Computed values

alpha-quartz SiO$_{2}$ (P3$_{2}$21), complex of a N atom occupying an O lattice site and an interstitial Na atom, charge state -1, total spin 1/2, approximate point group C1; hybrid DFT (HSE06) (remark: this charge is never the stable one); total nitrogen spin population: 0.00 electrons; total sodium spin population: 0.12 electrons; total oxygen spin population: 0.40 electrons; total silicon spin population: 0.47 electrons